{"formula": "tetragonal TiNbMo2O10", "sg": "P4mm", "xc": "PET-OMat-S (machine-learned potential)", "isotropic shear modulus μ (Hill approximation) [GPa]": 36.09, "Young's modulus (Voigt–Reuss–Hill average) [GPa]": 90.50, "elastic modulus C11 [GPa]": 175.8, "elastic modulus C12 [GPa]": 48.09, "elastic modulus C13 [GPa]": 40.60, "elastic modulus C33 [GPa]": 50.28}
{"formula": "SnSb2Te4", "case": "two-dimensional crystal", "xc": "DFT (PBE)", "E_vac − E_CBM [eV]": 4.32}
{"formula": "rhombohedral Sc3BiO6", "sg": "R-3", "case": "R3-ordered, unlike-pair fraction 12%", "xc": "DFT (PBEsol)", "mean atomic volume [Å³ per atom]": 12.5}
{"formula": "orthorhombic ordered Sn0.5Si0.5O2", "sg": "Pmn21", "case": "(001)-plane biaxial strain: -2.4%", "xc": "rigid-ion Morse (force field)", "E_strain [meV atom⁻¹]": 14.97, "average in-plane stress (tensile positive) [GPa]": -10.10}